Simulation summary

Formula; Space group; System; Method; Remark; Result
Ga-Zn-O in the amorphous phase (Ga:Zn at. ratio 1:5); -; "Zn atom (bonded to 4 O; 3.89 Å from the defect) at an O vacancy holding two H (charge 0; as two H on metals; the missing O was bonded to 2 Ga and 1 Zn; nearest metals Ga at 1.8 Å, Zn at 2.0 Å, Ga at 2.8 Å, Zn at 3.2 Å and Zn at 3.3 Å)"; LAK on r2SCAN geometries; "such values missed their lab check; a learned potential made the glass; includes a lasting rearrangement of the glass"; nuclear quadrupole coupling constant C_Q of ⁶⁷Zn 24.0 MHz
SiH4 adsorbed on Si-terminated TaSi2(10-12) precovered with 7.9 CH3 per nm²; -; 1.53 nm² cell; RPBE//rev-vdW-DF2; "the same calculation in rev-vdW-DF2 missed its lab check on clean surfaces; the surface itself rearranges; the layer rearranges into a higher form than its reference, and a lower one may exist; it may split as it lands; the layer has a lower arrangement that the search missed"; adsorbate binding energy (negative = attractive) 0.22 eV
tetragonal silica; P41212; α-cristobalite structure, in shear on (011) along [100], other stresses relaxed; DFT-r2SCAN; -; "normal strain εn across the shear plane at γ = 42% -7.7 %; normal strain εn across the shear plane at γ = 45.5% -8.7 %; normal strain εn across the shear plane at γ = 47.2% -9.1 %"
In-Ga-O in the amorphous phase (In:Ga at. ratio 3:1); -; "Ga atom (bonded to 6 O; to 5 O without the defect; 3.95 Å from the defect) at an O vacancy with one H 3.6 Å away (charge -1; as H on metal; the missing O was bonded to 3 In and 1 Ga; the metals nearest to the vacant site are Ga at 1.3 Å, In at 1.7 Å, In at 2.6 Å, In at 2.6 Å and In at 3.7 Å)"; HSE06 on r2SCAN geometries; "such values missed their lab check; a learned potential made the glass; metals trap two of the electrons, and in HSE06 such forms are almost never as stable as charge +1"; ⁷¹Ga quadrupolar coupling constant C_Q -4.6 MHz
F_O in amorphous In-Ga oxide (In:Ga = 1:5); -; charge +1, as a fluoride ion, with F bonded to Ga at 1.99 Å, Ga at 2.03 Å; DFT-r2SCAN; a learned potential made the glass; "highest harmonic LVM wavenumber of the defect in a rigid host 412 cm⁻¹; Bader partial charge on that fluorine -0.79 e"
reaction 5 MoH2Cp2(g) + 3 SiCl4(g) + 11 H2(g) → Mo5Si3(s) + 5 CpH(g) + 15/2 C2H4(g) + 5 C2H2(g) + 12 HCl(g); -; -; RPBE//rev-vdW-DF2; this method missed its lab check, putting depositions too far uphill; "electronic reaction energy ΔEr 12.95 eV; free energy change of the reaction at 200 °C, 1 bar of each gas 3.85 eV; free energy change of the reaction at 300 °C, 1 bar of each gas 1.80 eV; free energy change of the reaction at 400 °C, 1 bar of each gas -0.19 eV"
Ir(CH2CHCH2)(CO)3(g) + 6 H2O(g) = Ir(s) + 3 CO2(g) + 3 CO(g) + (17/2) H2(g); -; -; ωB97M(2) with measured sublimation enthalpies; the same calculation in ωB97M-V missed its lab check; heat of reaction at 298 K (ΔH) 3.97 eV
amorphous Ga-Zn oxide (Ga:Zn = 1:2); -; "O atom (neighbours Ga at 1.81 Å (which has 4 O), Zn at 1.93 Å (4 O), Ga at 2.21 Å (5 O); 2.85 Å from the defect) at interstitial H (charge -1; as H on metal; nearest metals Zn at 1.6 Å, Zn at 1.7 Å, Ga at 2.7 Å, Zn at 3.0 Å and Ga at 3.5 Å)"; LAK ΔSCF on r2SCAN geometries; "not checked against measurements; a learned potential made the glass; usually not the lowest form at this charge; includes a lasting rearrangement of the glass; without the cell's charged background, about 0.2 eV higher per unit of positive charge"; oxygen 1s core-level binding energy minus its mean value in the film without defects -0.87 eV
hydroxylated (001) face of monoclinic-phase HfO2 bearing 7.6 bridging OH groups per square nanometer; -; "Mo atom (in MoO2; bonded to 2 O, and to 3 O of the surface) of the adsorbed product of the step O-H* + O-MoO2Cl* → (O)2MoO2* + HCl (earlier: MoO2Cl2 binds at O-H and loses Cl as HCl), coverage 0.95 per nm²"; r2SCAN+rVV10; the product may have lower forms; "shortest Mo–O bond length 1.68 Å; maximum bond distance r_max(Mo–O) 1.79 Å; shortest Mo(adsorbate)–O(surface) bond length 1.92 Å; d_max(Mo–O) to the surface 2.00 Å; height z (z = 0 at the top heavy atom of the adsorbate-free surface) 0.7 Å"
near-interface V_O–H complex for a-Al2O3 on ZnO(11-20); -; 0.5 Å into the amorphous Al2O3 from interface 1; HISS; "one site in one model; the passivant doesn't stay bonded at the defect; its depth differs with its charge; the same calculation in HSE06 missed its lab check"; E(+3/+1) − EV, with EV of ZnO 3.02 eV
gas-phase proton-transfer reaction WCl4F2 + HF → WCl3F3 + HCl; -; -; transition-state theory with Eckart tunneling on CCSD(T)//ωB97X-D3(BJ); "the same calculation in ωB97M-V missed its lab check on rates; its basis overbinds saddles with such heavy atoms, so the barrier is probably too low"; "log10 of the bimolecular rate constant in cm³/(molecule·s) at 100 °C (high-pressure limit) -23.5; log10 of the bimolecular rate constant in cm³/(molecule·s) at 200 °C (high-pressure limit) -21.3; log10 of the bimolecular rate constant in cm³/(molecule·s) at 300 °C (high-pressure limit) -19.8; log10 of the bimolecular rate constant in cm³/(molecule·s) at 400 °C (high-pressure limit) -18.8"
P21/c ZrO2 with 6.25% of the cations replaced by Mg and 12.5% by Ta; -; stress-free, one quasi-random Zr26Ta4Mg2O64 cell; HSE06 on r2SCAN+rVV10 geometries; not checked against measurements; calculated band gap (counting any defect levels) 5.0 eV
shorted capacitor of polar (Pca21) Hf0.5Zr0.5O2 (001) on Ti-ended TiN(111) and under Ta-ended TaN(111); -; 8 cation planes thick, ordered alloy, rock-salt TiN and rock-salt TaN strained to fit the film, abrupt single-domain model, polarization counted from cubic fluorite, polarized away from the top interface, planes counted from the interface that the polarization points away from; r2SCAN+rVV10; "not checked against measurements; an electrode reconstructed; the film became distorted at an interface"; "mean QTAIM charge of the cations in cation plane 1 2.26 e; mean QTAIM charge of the cations in cation plane 2 2.67 e; mean QTAIM charge of the cations in cation plane 3 2.67 e; mean QTAIM charge of the cations in cation plane 4 2.67 e; mean QTAIM charge of the cations in cation plane 5 2.67 e; mean QTAIM charge of the cations in cation plane 6 2.64 e"
In-Ga-O in the amorphous phase (In:Ga at. ratio 2:1); -; "Ga atom (bonded to 5 O; 3.96 Å from the defect) at an O vacancy holding two H (charge 0; as two H on metals; the missing O was bonded to 2 In and 2 Ga; nearest metals In at 1.9 Å, Ga at 2.1 Å, In at 2.1 Å, Ga at 2.9 Å and Ga at 3.4 Å)"; LAK on r2SCAN geometries; "such values missed their lab check; a learned potential made the glass; includes a lasting rearrangement of the glass"; ⁷¹Ga quadrupolar coupling constant C_Q -12.5 MHz
a Ge vacancy near the interface of pseudomorphic Si0.5Ge0.5 on Si(001); -; 7.7 Å into the Si0.5Ge0.5 from interface 1, at a site bonded to 3 Ge + 1 Si, Fermi level at the VBM of Si0.5Ge0.5, against Ge; DFT-r2SCAN; "one site in one model; a nearby site is lower; a lower state of another sort isn't counted; not checked against measurements"; "E_form(q = 0) 2.79 eV; E_form(q = -1) 2.89 eV"
In-Zn-O in the amorphous phase (In:Zn at. ratio 1:1); -; O atom (neighbours Zn at 2.03 Å (which has 4 O), In at 2.12 Å (6 O), In at 2.12 Å (5 O), In at 2.54 Å (5 O)), defect-free, quenched sample 5, 1 eV broadening, energy scale calibrated to ZnO's measured peak; r2SCAN with half a core hole; "such values missed their lab check; a learned potential made the glass"; "oxygen K-edge XAS onset (0.25 Mb cross-section threshold) 531.12 eV; centroid energy of the O K-edge absorption spectrum between 528 and 548 eV 538.53 eV; oxygen K-edge absorption peak energy (1st of 3 peaks) 533.5 eV; energy of the 2nd of 3 peaks in the O K-edge XANES 538.5 eV; position of the 3rd of 3 oxygen K-edge X-ray absorption peaks 541.9 eV"